r2SCAN+rVV10 run on nonpolar o-phase (Pbcn) Hf0.5Zr0.5O2 (100) film with 6 layers of metal ions and vacuum on both sides, uncapped, strained +3% along both in-plane axes, Hf and Zr each occupying every other cation plane, face indexed on a 4.9 × 5.7 × 5.2 Å lattice (remark: this method missed its lab check) finished: change from the bulk in the spacing between cation layers 1 and 2 (counted from the surface, mean of both faces) = -0.5 %, change from the bulk in the spacing between cation layers 2 and 3 (counted from the surface, mean of both faces) = -0.1 %, change from the bulk in the spacing between cation layers 3 and 4 (counted from the surface, mean of both faces) = -0.1 %
r2SCAN+rVV10 run on isolated slab with 5 metal-atom layers built from bulk P21/c ZrO2 in the (111) orientation, NH-for-O exchange at a coverage of 4 per 49 Å² on each surface (remark: not checked against measurements) finished: change from the bulk in the spacing between cation layers 1 and 2 (counted from the surface, mean of both faces) = -1.2 %, change from the bulk in the spacing between cation layers 2 and 3 (counted from the surface, mean of both faces) = 0.0 %
r2SCAN+rVV10 run on antipolar Pbca HfO2 (010) slab in vacuum (6 cation layers), 10.0 × 5.2 × 5.0 Å cell setting, -3% equibiaxial strain, adsorbate-free (remark: this method missed its lab check) finished: change from the bulk in the spacing between cation layers 1 and 2 (counted from the surface, mean of both faces) = 1.5 %, change from the bulk in the spacing between cation layers 2 and 3 (counted from the surface, mean of both faces) = 0.4 %, change from the bulk in the spacing between cation layers 3 and 4 (counted from the surface, mean of both faces) = -0.3 %
r2SCAN+rVV10 run on substrate-free film of 6 cation layers cut parallel to (10-10) from a wurtzite-type ZnO crystal (P63mc), (2×1) surface cell of 34 Å², 2 HCl adsorbed per side (remark: not checked against measurements) finished: change from the bulk in the spacing between cation layers 1 and 2 (counted from the surface, mean of both faces) = 3.7 %, change from the bulk in the spacing between cation layers 2 and 3 (counted from the surface, mean of both faces) = 0.4 %, change from the bulk in the spacing between cation layers 3 and 4 (counted from the surface, mean of both faces) = 0.1 %
r2SCAN+rVV10 run on self-supporting (112)-cut sheet of tetragonal anatase (I41/amd) TiO2 made up of 6 layers of cations, pristine surfaces, ε_biaxial = +2% (remark: this method missed its lab check) finished: change from the bulk in the spacing between cation layers 1 and 2 (counted from the surface, mean of both faces) = -2.2 %, change from the bulk in the spacing between cation layers 2 and 3 (counted from the surface, mean of both faces) = -0.2 %, change from the bulk in the spacing between cation layers 3 and 4 (counted from the surface, mean of both faces) = -0.4 %
r2SCAN+rVV10 run on free-standing (01-11) film of 6 cation layers cut from hexagonal (P-3m1) La2O3, indexed on a 3.9 × 3.9 × 6.1 Å cell, 2×1 cell, with 1 × (O replaced by 2 F) on each face per 55 Å² cell (remark: not checked against measurements) finished: change from the bulk in the spacing between cation layers 1 and 2 (counted from the surface, mean of both faces) = -0.8 %, change from the bulk in the spacing between cation layers 2 and 3 (counted from the surface, mean of both faces) = 1.7 %, change from the bulk in the spacing between cation layers 3 and 4 (counted from the surface, mean of both faces) = -0.5 %
r2SCAN+rVV10 run on a free-standing (10-10) film of 8 cation layers cut from wurtzite (P63mc) GaN, bare (remark: this method missed its lab check) finished: change from the bulk in the spacing between cation layers 1 and 2 (counted from the surface, mean of both faces) = -2.7 %, change from the bulk in the spacing between cation layers 2 and 3 (counted from the surface, mean of both faces) = -0.5 %, change from the bulk in the spacing between cation layers 3 and 4 (counted from the surface, mean of both faces) = -0.2 %, change from the bulk in the spacing between cation layers 4 and 5 (counted from the surface, mean of both faces) = -0.2 %
r2SCAN+rVV10 run on a free-standing (110) film of 10 cation layers cut from zinc blende (F-43m) AlN, indexed on a 4.4 × 4.4 × 4.4 Å cell, 2×2 cell, with 3 H2O taken up on each face per 54 Å² cell (remark: not checked against measurements) finished: change from the bulk in the spacing between cation layers 1 and 2 (counted from the surface, mean of both faces) = 2.7 %, change from the bulk in the spacing between cation layers 2 and 3 (counted from the surface, mean of both faces) = -1.1 %, change from the bulk in the spacing between cation layers 3 and 4 (counted from the surface, mean of both faces) = 0.6 %, change from the bulk in the spacing between cation layers 4 and 5 (counted from the surface, mean of both faces) = -0.3 %, change from the bulk in the spacing between cation layers 5 and 6 (counted from the surface, mean of both faces) = 0.3 %
r2SCAN+rVV10 run on free-standing α-Al2O3 in the corundum structure (R-3c, (01-12) slab, thickness = 5 cation layers), bare slab, Miller indices for a 4.8 × 4.8 × 13.0 Å cell (remark: this method missed its lab check) finished: change from the bulk in the spacing between cation layers 1 and 2 (counted from the face with the higher vacuum level) = -8.9 %, change from the bulk in the spacing between cation layers 2 and 3 (counted from the face with the higher vacuum level) = 1.7 %, change from the bulk in the spacing between cation layers 3 and 4 (counted from the face with the higher vacuum level) = 2.3 %, change from the bulk in the spacing between cation layers 4 and 5 (counted from the face with the higher vacuum level) = -9.4 %
r2SCAN+rVV10 run on substrate-free (-201) film of beta-Ga2O3 (C2/m) made up of 6 cationic layers, lattice allowed to relax in the film plane, areas evaluated as cut, nothing adsorbed, axes of the 12.2 × 3.0 × 5.8 Å cell (remark: this method missed its lab check) finished: change from the bulk in the spacing between cation layers 1 and 2 (counted from the surface, mean of both faces) = -26.9 %, change from the bulk in the spacing between cation layers 2 and 3 (counted from the surface, mean of both faces) = 5.2 %, change from the bulk in the spacing between cation layers 3 and 4 (counted from the surface, mean of both faces) = -0.4 %
r2SCAN+rVV10 run on 7-cation-layer free-standing (110) slab of NaCl-type MgO (Fm-3m), without adsorbed species (remark: this method missed its lab check) finished: change from the bulk in the spacing between cation layers 1 and 2 (counted from the surface, mean of both faces) = -13.2 %, change from the bulk in the spacing between cation layers 2 and 3 (counted from the surface, mean of both faces) = 6.0 %, change from the bulk in the spacing between cation layers 3 and 4 (counted from the surface, mean of both faces) = -1.5 %